Computed values

Ordered B-for-Al substitution (1 per 2 Al sites) in AlN in P6_3mc, No. 186 (wurtzite, charge-neutral AlBN2 supercell, space group P3m1, B occupying entire (0001) planes, uniaxial tension along [0001], other stress components relaxed) was studied in DFT-r2SCAN, where its strain energy (at 1% tensile strain) equals 1.6 meV/atom, its strain energy (at 2.5% tensile strain) equals 9.7 meV/atom, its strain energy (at 5% tensile strain) equals 38.0 meV/atom, its strain energy (at 7.5% tensile strain) equals 82.5 meV/atom, its strain energy (at 10% tensile strain) equals 140.2 meV/atom and its strain energy (at 12.5% tensile strain) equals 207.0 meV/atom.

Within DFT-HSE06, the point defect Co_Zn in sphalerite ZnSe (atoms exchanged with reservoirs of the pure elements) (remark: a hybrid suits this metal reservoir poorly; not checked against measurements) is found to have a formation energy with Fermi level in mid gap of 0.18 eV, a most stable charge with Fermi level in mid gap of 0.00 e and a formation energy with Fermi level at valence band top (charge 0) of 0.18 eV.

A Cl atom (bonded to Al and 2 Ru of the surface; one of 3 alike) of reacted SiMeCl3 (split into CH3Si (on Al and Ru) and 3 × Cl (on Al and Ru)) on clean RuAl(110) (adsorbate coverage of 1.00 per nm²) was studied in r2SCAN ΔSCF on r2SCAN+rVV10 geometries (remark: its lab check passed, but had no case like this; other products may be lower), where its core-level Cl 2p3/2 binding energy (from the Fermi level, calibrated to one measured line) equals 198.89 eV.

Within r2SCAN+rVV10, the reaction O-H* + Zr(NEtMe)4 → O-Zr(NEtMe)3* + HNEtMe (first ligand exchange) on OH-terminated α-cristobalite SiO2(101), 4.9 single SiOH/nm² (surface cell area 1.63 nm²) (remark: not checked against measurements) is found to have a reaction energy (from the separated reactants to the separated products, at the best site found) of -2.07 eV.

the reaction Co(Me-amd)2* → Co(CH3NC(CH2)NCH3)(Me-amd)* + H* on Si-terminated CoSi2(111) (Me-amd: N,N'-dimethylacetamidinate) was studied in harmonic transition-state theory on rev-vdW-DF2 (remark: this method missed its lab check on barriers), where its log10 of the forward rate constant in s⁻¹ (200 °C) equals 6.9, its log10 of the forward rate constant in s⁻¹ (300 °C) equals 7.9, its log10 of the forward rate constant in s⁻¹ (400 °C) equals 8.5, its log10 of the backward rate constant in s⁻¹ (300 °C, per site at unit coverages) equals 5.9 and its log10 of the reaction probability per collision from the gas (300 °C) equals 0.0.

Within optB88-vdW//rev-vdW-DF2, gamma-Nb4N3 (remark: not checked against measurements) is found to have a formation energy of -1.14 eV per atom.

Within one-shot HSE06 on r2SCAN+rVV10 orbitals and geometries, a free-standing (210) film of 4 cation layers cut from brookite (Pbca) TiO2 (indexed on a 9.2 × 5.4 × 5.1 Å cell, bare) (remark: not checked against measurements; these methods wrongly put other TiO2 phases below rutile) is found to have an energy relative to the bulk rutile (P42/mnm) phase of 174.9 meV per cation and an energy of the crystal that it was cut from relative to the bulk rutile (P42/mnm) phase of -42.7 meV per cation.

Within r2SCAN+rVV10 on r2SCAN geometries, an Ga atom inserted into amorphous AlN (charge state 0, averaged over the lowest-energy site in each cell) (remark: not checked against measurements; a learned potential made the glass; charge or spin leaves the guest in some cells) is found to have a solution energy (against bulk Ga) of 1.85 eV and a solution energy (against a free Ga atom) of -1.18 eV.

A Zn atom (neighbours O at 1.81, 1.89 and 2.21 Å; H at 1.75 Å; nearest metal Ga at 2.73 Å; 1.75 Å from the defect) at an O vacancy holding two H (charge +2; as one H on metal and a hydroxyl; the missing O was bonded to 1 In and 3 Zn; nearest metals Zn at 2.0 Å, Zn at 2.0 Å, In at 2.1 Å, Zn at 2.4 Å and Zn at 3.6 Å) in amorphous indium gallium zinc oxide with an atomic ratio of In:Ga:Zn = 1:1:2 was studied in DFT-r2SCAN (remark: such values missed their lab check; a learned potential made the glass), where its quadrupole coupling C_Q of ⁶⁷Zn equals -38.2 MHz and its field-gradient asymmetry η equals 0.74.

H interstitial in an amorphous In-Zn mixed oxide (In:Zn = 5:1 by moles of metal) (number of atoms: 174, sample index: 1) was studied in r2SCAN + transition-state theory (remark: a learned potential made the glass; not checked against measurements), where its ratio of the proton's diffusivity to the deuteron's (at 100 °C) equals 2.0, its ratio of the proton's diffusivity to the deuteron's (at 200 °C) equals 1.9, its ratio of the proton's diffusivity to the deuteron's (at 300 °C) equals 1.8 and its ratio of the proton's diffusivity to the deuteron's (at 400 °C) equals 1.6.

the solution-phase reaction H2O2 + SiH(SiH3)2(OSiH3) → H2O + SiH(SiH3)(OSiH3)2 (solvent: water) (un-ionized molecules at 1 M in pure water, without explicit solvation) was studied in r2SCAN-D4/SMD//B3LYP-D4 (remark: checked against only a few measurements), where its Gibbs energy of reaction at 25 °C equals -515.2 kJ/mol.

HF2⁻-induced splitting of GeCl2(OH)-OGeH3 (GeO2 model cluster) at its Ge–O bond under aqueous conditions (microsolvated by 3 extra waters, 1 mol/L etchant, associative route) was studied in ωB97M-V/SMD//B3LYP-D4 (remark: this method missed its lab check), where its electronic energy of the product complex relative to the separated reactants equals -79.9 kJ/mol.

The reaction Hf(NH3)* + 4 F* → Hf vacancy + HfF4(NH3)(g) at a top Hf atom (originally bonded to already come out onto the surface, 6.3 Å from its site, and has 6 F) on fluorinated monoclinic HfO2(-111), with 18.3 F per nm² (in a rebuilt form of the surface, 1.31 nm² cell) was studied in rev-vdW-DF2//r2SCAN+rVV10 (remark: not checked against measurements; the surface has many rebuilt forms, and lower ones may exist; the surface is metastable, as it has a lower form), where its desorption energy of the etch product equals 2.50 eV.

Within PBEsol ΔSCF on r2SCAN+rVV10 geometries, a surface In atom (bonded to 4 O, and to O of the adsorbate; 1.1 Å below the adsorbate-free surface's top heavy atom) beside reacted HCOOH (split into CHO2 (on In and Zn) and H (on O)) on bare a-InGaZnO4 (adsorbate coverage of 0.86 per nm²) (remark: its lab check passed, but had no case like this; one small patch, and a learned potential made the glass; other products may be lower) is found to have a core-level In 3d5/2 binding-energy shift (relative to the substrate's own line) of 0.48 eV.

Within transition-state theory on ωB97M(2)//PBE0-D3(BJ), the gas-phase reaction Nb(OtBu)5 + H2O → Nb(OH)(OtBu)4 + tBuOH (remark: not checked against measurements; the saddle lies below the separated products; the reactants first form a complex; the barrier from the reactants' complex may be much higher) is found to have a log10 of the rate per molecule in s⁻¹ under 100 Pa of the co-reactant (200 °C) of 3.1, a log10 of the rate per molecule in s⁻¹ under 100 Pa of the co-reactant (300 °C) of 2.8 and a log10 of the rate per molecule in s⁻¹ under 100 Pa of the co-reactant (400 °C) of 2.6.

Within DD-r2SCAN, interstitial F next to interstitial O in zinc-blende SiGe in F-43m (an ordered alloy, in its lowest form at each charge) (remark: not checked against measurements) is found to have a relaxation volume (charge +1, Fermi level at the valence band top) of 23.0 Å³, a relaxation volume (charge +1, Fermi level at the conduction band bottom) of 20.4 Å³, a slope of the formation energy with tensile biaxial strain in the (001) plane (charge +1, Fermi level at the valence band top, minimum over orientations) of -168 meV/%, a slope of the formation energy with tensile biaxial strain in the (001) plane (charge +1, Fermi level at the valence band top, maximum over orientations) of -148 meV/%, a slope of the formation energy with tensile strain under uniaxial stress along [110] (charge +1, Fermi level at the valence band top, minimum over orientations) of -122 meV/% and a slope of the formation energy with tensile strain under uniaxial stress along [110] (charge +1, Fermi level at the valence band top, maximum over orientations) of -21 meV/%.